First-principles data

With r2SCAN, we obtain for cubic InNiSb in F-43m a heat of formation of -0.19 eV per atom.
With r2SCAN, we obtain for Y3Rh2Pt in P4/mmm a R(450 nm) of 34 %, a R(550 nm) of 47 %, a R(633 nm) of 57 % and a R(650 nm) of 59 %.
With r2SCAN, we obtain for orthorhombic In3Au2PtY2Gd in Amm2 a 5d orbital population per Gd atom (occupied states) of 2.2, a barycentre of the filled part of the Gd 5d band referenced to the Fermi energy of -2.52 eV, a 4f orbital population per Gd atom (occupied states) of 7.1, a barycentre of the filled part of the Gd 4f band referenced to the Fermi energy of -5.58 eV, a 4d orbital population per Y atom (occupied states) of 2.1 and a barycentre of the filled part of the Y 4d band referenced to the Fermi energy of -2.47 eV.
Calculations on tetragonal Rh9FeSc2 in P4/mmm with r2SCAN yield a magnetization of 0.29 T and a spin polarization ratio at the Fermi level of -19 %.
Calculations on BiCrPaO5 in C2/c with r2SCAN+U yield an absolute value of the spin moment μS at the Cr site (SOC included) of 2.85 μ_B.
Calculations on Ca5Sn2Te2 in Cmce with r2SCAN+rVV10 yield an energy separation between the two highest valence bands of 0.17 eV.
With r2SCAN, we obtain for HfTi2Ru in Immm (remark: metallic, and in good metals electrons carry most of the heat) a Pugh's ductility index (B/G) of 1.86, a speed of sound (longitudinal) of 5.30 km s⁻¹, a transverse elastic wave velocity vt of 2.97 km s⁻¹, a mean sound speed of 3.30 km s⁻¹, a TD of 382 K and a minimum lattice thermal conductivity κ_min of 0.95 W/m-K.
With r2SCAN, we obtain for triclinic Pu3SrRb2O12 in P-1 an effective electron mass at 21° to the ab-plane normal of 3.9 m_e and an effective mass of electrons at an angle of 6° to [1−10] of 8.1 m_e.
Calculations on RaMn(PO4)2 in C2/m with r2SCAN+U yield a magnetization M of 0.00 μB/atom.
Calculations on monoclinic Ni4Y3Gd in Pm with r2SCAN yield a NN Ni–Ni separation of 2.48 Å, a distance between the nearest gadolinium and nickel atoms of 2.86 Å and a distance between the nearest yttrium and nickel atoms of 2.86 Å.
Calculations on NaSrPaO4 in Imma with r2SCAN yield a 6d orbital population per Pa atom (occupied states) of 1.6, a DOS-weighted average of E − E_VBM over occupied Pa 6d states of -2.46 eV, a 5f orbital population per Pa atom (occupied states) of 1.5, a DOS-weighted average of E − E_VBM over occupied Pa 5f states of -1.25 eV, a 2p orbital population per O atom (occupied states) of 4.8 and a DOS-weighted average of E − E_VBM over occupied O 2p states of -1.55 eV.
With r2SCAN+rVV10, we obtain for tetragonal LaAsSe in I4/mmm an interband contribution to ε2 at 0.5 eV of 2.6, an interband contribution to ε2 at 0.75 eV of 12, an interband contribution to ε2 at 1 eV of 7.3, an interband contribution to ε2 at 1.25 eV of 5.1, an interband contribution to ε2 at 1.5 eV of 4.1 and an interband contribution to ε2 at 2 eV of 3.2.